{"formula": "(012) Er2 Rh1 Si3 surface", "sg": "#69", "xc": "r²SCAN+rVV10", "surface energy [J/m²]": 1.82}
{"formula": "(001) K1 S4 Th2 surface", "sg": "#11", "xc": "r2SCAN", "surface energy [J/m²]": 0.17}
{"formula": "MoIrB", "sg": "Pnma", "case": "(210) surface", "xc": "r2SCAN", "surface energy [J/m²]": 2.30}
{"formula": "CaNi2Zn3", "sg": "P6/mmm", "case": "(20-21) surface, no spin", "xc": "r2SCAN", "surface energy [J/m²]": 1.30}
{"formula": "(100) antimony triazide surface", "sg": "#2", "xc": "r²SCAN+rVV10", "surface energy [J/m²]": 0.18}
{"formula": "(120) Cu1 Ge2 Ti2 Zn1 surface", "sg": "#31", "xc": "r2SCAN", "surface energy [J/m²]": 1.24}
{"formula": "(001) O4 S5 Th1 Y2 Zn4 surface", "sg": "#115", "xc": "r2SCAN", "surface energy [J/m²]": 0.76}
{"formula": "(100) Al1 Hf2 Ni2 Sb1 surface", "sg": "#122", "case": "nonmagnetic calculation", "xc": "r2SCAN", "surface energy [J/m²]": 2.05}
{"formula": "(13-1) Ag3 Na1 O6 Th2 surface", "sg": "#12", "xc": "r2SCAN", "surface energy [J/m²]": 0.64}
{"formula": "(101) Be3 Cd5 Mg2 S10 surface", "sg": "#82", "xc": "r2SCAN", "remark": "may be polar", "surface energy [J/m²]": 0.81}
{"formula": "(201) Mg1 Mn1 O12 Ta4 surface", "sg": "#65", "xc": "r2SCAN", "surface energy [J/m²]": 1.20}
{"formula": "(101) Li4 Mg1 S5 Zn2 surface", "sg": "#115", "xc": "r2SCAN", "surface energy [J/m²]": 0.62}
{"formula": "MgNb2O6", "sg": "P-3", "case": "(01-12) surface", "xc": "r2SCAN", "surface energy [J/m²]": 0.71}
{"formula": "(201) Hf1 Ni4 Si2 surface", "sg": "#136", "case": "nonmagnetic calculation", "xc": "r2SCAN", "surface energy [J/m²]": 2.28}
{"formula": "(10-14) yttrium monoxide surface", "sg": "#166", "xc": "r²SCAN+rVV10", "surface energy [J/m²]": 1.20}
{"formula": "(01-12) As1 In7 P6 surface", "sg": "#146", "xc": "r²SCAN+rVV10", "surface energy [J/m²]": 0.95}
{"formula": "(111) B2 Mo2 Ti1 surface", "sg": "#127", "xc": "r2SCAN", "surface energy [J/m²]": 3.32}
{"formula": "(001) ordered Mg1.5Zn0.5NF surface", "sg": "#44", "xc": "r²SCAN+rVV10", "surface energy [J/m²]": 1.04}
{"formula": "LiPt2Zn", "sg": "Fm-3m", "case": "(110) surface", "xc": "r2SCAN", "surface energy [J/m²]": 1.52}
{"formula": "(021) C1 N3 Ta4 surface", "sg": "#5", "xc": "r2SCAN", "surface energy [J/m²]": 3.08}
{"formula": "(10-11) Ga2 Ir5 La2 surface", "sg": "#166", "xc": "r2SCAN", "surface energy [J/m²]": 1.74}
{"formula": "Cd2ZnTeSe2", "sg": "P3m1", "case": "(01-14) surface", "xc": "r²SCAN+rVV10", "surface energy [J/m²]": 0.47}
{"formula": "(021) Li13 N12 Zn11 surface", "sg": "#25", "xc": "r2SCAN", "surface energy [J/m²]": 1.06}
{"formula": "Ca2ScGaO5", "sg": "Pnma", "case": "(100) surface", "xc": "r2SCAN", "surface energy [J/m²]": 1.37}
{"formula": "(20-23) Rh2 Y1 surface", "sg": "#194", "xc": "r2SCAN", "surface energy [J/m²]": 1.90}
{"formula": "(103) Ge3 Sc2 Zr1 surface", "sg": "#63", "xc": "r2SCAN", "surface energy [J/m²]": 1.17}
{"formula": "(010) I1 Li1 Mg2 Te2 surface", "sg": "#36", "xc": "r²SCAN+rVV10", "surface energy [J/m²]": 0.29}
{"formula": "(110) Dy1 Na1 O6 Ti2 surface", "sg": "#31", "xc": "r2SCAN", "surface energy [J/m²]": 1.30}
{"formula": "(111) Mo2 Tc2 Ti3 surface", "sg": "#63", "xc": "r2SCAN", "surface energy [J/m²]": 2.84}
{"formula": "(02-21) Ag1 O6 Sr1 Ta1 Ti1 surface", "sg": "#146", "xc": "r2SCAN", "surface energy [J/m²]": 1.09}
{"formula": "(100) ordered Ga0.5Al0.5Sb surface", "sg": "#115", "xc": "r²SCAN+rVV10", "surface energy [J/m²]": 0.73}
{"formula": "(10-11) lanthanum trialuminide surface", "sg": "#194", "xc": "r2SCAN", "surface energy [J/m²]": 1.06}